transition-state theory on rev-vdW-DF2//r²SCAN+rVV10 gives the reaction SiH3(NiPr2) → SiH2(NiPr2)* + H* (SiH3(NiPr2) = (diisopropylamino)silane) at a full inhibitor layer of butanethiol (bound by BuSH → C4H9S* + ½ H2; 5.7 per nm²), less one molecule per cell, on clean Ru(0001) surface (at a gas pressure of 10 Pa, in a 1.57 nm² simulation cell) (remark: not checked against measurements; from a constrained structure, not a true saddle; other bonds change too; the top may be a constrained point on the way into the layer; with estimated vibrations) a log10 of the net rate per site in s⁻¹, ignoring competing reactions (150 °C) of -9.1, a log10 of the net rate per site in s⁻¹, ignoring competing reactions (250 °C) of -7.7 and a log10 of the net rate per site in s⁻¹, ignoring competing reactions (350 °C) of -6.7.
DFT-r2SCAN predicts that P on the Si site paired with F on the O site in α-quartz SiO2 (P3221) (in the q = -2 charge state) has a Bader charge of O (mean over 2 atoms 2.4 Å from the defect's centre) of -1.58 e, a Bader charge of Si (one atom 2.6 Å from the defect's centre) of 2.90 e, a Bader charge of O (one atom 2.6 Å from the defect's centre) of -1.58 e, a Bader charge of Si (one atom 3.1 Å from the defect's centre) of 3.18 e, a Bader charge of O (one atom 3.5 Å from the defect's centre) of -1.62 e and a Bader charge of O (one atom 3.6 Å from the defect's centre) of -1.61 e.
optB88-vdW on rev-vdW-DF2 geometries predicts that an ordered monolayer of the alkyne C6H10 (Si-H* + R-C≡CH → Si-CH=CHR*, R = butyl) on H:Si(100)-(2×1) with one Si–H bond per dimer atom (coverage 3.38 molecules nm⁻², 2 per surface cell) (remark: not checked against measurements) has a reaction energy per molecule (from the uncoated surface and the gas, negative if favourable) of -2.43 eV.
LAK ΔSCF on r²SCAN geometries predicts that a Zn atom (neighbours O at 1.88, 1.98, 2.00 and 2.08 Å; nearest metal Ga at 2.87 Å) in a-InGaZnO4 at a low density of 4.75 g/cm³ (quenched, defect-free, sample ID 7) (remark: not checked against measurements; a learned potential made the glass) has a core-level Zn 2p binding-energy shift (relative to its element's mean in the defect-free film) of -0.27 eV.
DD-PBE0 on HSE06 geometries gives Si on the Hf site in HfO2 (Pca21) (charge -1, spin 1/2, about C1 symmetry, nucleus: O with 1 Si at 1.70 Å and 2 Hf at 2.09 to 2.24 Å, 1.7 Å from the atom with the most spin) (remark: the electron may be partly the host's own) an isotropic ¹⁷O hyperfine coupling a of -34.5 MHz, an axial ¹⁷O hyperfine coupling b (A∥ = a + 2b) of -6.29 MHz and a net spin on the atom (in its Voronoi cell) of 0.038 electrons.
r²SCAN on HSE06 geometries gives an interstitial H atom paired with an interstitial H atom in corundum (Al2O3) (charge -1, spin 1/2, about C1 symmetry, nucleus: Al with 6 O at 1.87 to 2.00 Å and 1 H at 1.91 Å, 1.91 Å from the atom with the most spin) (remark: this charge is never the stable one; the isotropic part lacks core polarization) an isotropic ²⁷Al hyperfine coupling a of -28.7 MHz and an axial ²⁷Al hyperfine coupling b (A∥ = a + 2b) of 3.00 MHz.
DFT-r2SCAN gives an interstitial C atom in β-Si3N4 (charge +4, atom: N with 1 C at 1.38 Å and 3 Si at 1.91 to 1.95 Å, 1.4 Å from the defect) a Bader charge of N (ground state) of -1.87 e and a change in the Bader charge of N (from the perfect crystal) of 0.44 e.
rev-vdW-DF2 gives AlH3Cl(a) → AlH3(a) + Cl(a) on the Cu(111) facet (remark: this method missed its lab check) an activation barrier from the adsorbed reactant of 0.57 eV.
DFT-r2SCAN gives Ru at the Σ17 (530)[001] symmetrical tilt grain boundary in body-centred cubic Mo (1 solute atom per 0.87 nm²) (remark: only its sign was checked against measurements) a Rice-Wang change in the work of separation per solute atom (negative if embrittling) (solute at its most stable site on either fracture surface) of 0.15 eV and a change in the work of separation per area (solute at its most stable site on either fracture surface) of 0.03 J/m².
BEEF-vdW on rescaled rev-vdW-DF2 geometries predicts that one sulfur atom incorporated on the nickel sublattice of NiAl at 0.2 Å below the Al/Ni-terminated (110) face (S displaced from the lattice site after relaxation) (remark: the same calculation in rev-vdW-DF2 missed its lab check on pure metals) has a substitution energy (S taken from gaseous H2S minus H2, Ni returned to ferromagnetic solid Ni) of -0.53 eV and a segregation energy (from the like site 4.2 Å deep, negative if this site is favored) of -3.18 eV.
RPBE//rev-vdW-DF2 predicts that WOBr(a) → WBr(a) + O(a) on the W(110) facet (remark: further bonds break past the saddle) has an activation barrier from the adsorbed reactant of 1.29 eV.
ωB97M-V//ωB97X-D3(BJ) gives the gas-phase dissociative electron attachment e⁻ + SiCl(OEt) → SiCl⁻ + OEt (remark: not checked against measurements; a structure keeps a stray imaginary mode) a thermochemical threshold energy at 0 K of 3.70 eV.
B2GP-PLYP-D3(BJ)//ωB97X-D3(BJ) gives dissociative electron attachment to gas-phase Mg(NH2) giving NH2⁻ and Mg (remark: not checked against measurements) a thermochemical threshold energy at 0 K of 1.29 eV.
RPBE//rev-vdW-DF2 gives the reaction PH3* → PH2* + H* on Si-terminated tetragonal MoSi2(112) (remark: the saddle has no imaginary mode on a rigid slab) an activation barrier from the adsorbed reactant of 0.34 eV and an energy of the transition state relative to the gas-phase reactant of 0.10 eV.
LAK ΔSCF on r²SCAN geometries gives the O atom (of those within 4 Å) whose 1s level changes most at an O vacancy holding one H (charge -1; with two electrons trapped on metals) in amorphous multicomponent oxide with In, Ga and Zn cations in a mole ratio of 1:2:1 (remark: not checked against measurements; a learned potential made the glass; some sites may ionize in a larger cell; some sites aren't minima in HSE06; some sites include a lasting rearrangement of the glass; most sites are probably less stable than at charge +1) a scatter (1σ) of the core-level O 1s binding-energy shift (over 12 sites) of 0.39 eV.
PBEsol ΔSCF on r²SCAN geometries gives an O atom (bonded to 2 Hf at 1.96 to 1.99 Å and 1 Ti at 2.06 Å; 2.0 Å into the monoclinic HfO2(010) from the electrode's outer plane) in a stack of MIM structure with a monoclinic HfO2(010) dielectric and TiN(001) electrodes (remark: atoms' shifts narrowly missed their lab check; one small model of the interface; the stack has a lower, rebuilt form; the shift's zero is unsure by a few tenths of an eV) a core-level O 1s binding-energy shift (relative to the mean line 3 to 5.5 Å from the metal in the monoclinic HfO2(010)) of -0.29 eV, an initial-state part of the O 1s shift (relative to the mean line 3 to 5.5 Å from the metal in the monoclinic HfO2(010)) of -0.16 eV and a final-state (screening) part of the O 1s shift (relative to the mean line 3 to 5.5 Å from the metal in the monoclinic HfO2(010)) of -0.13 eV.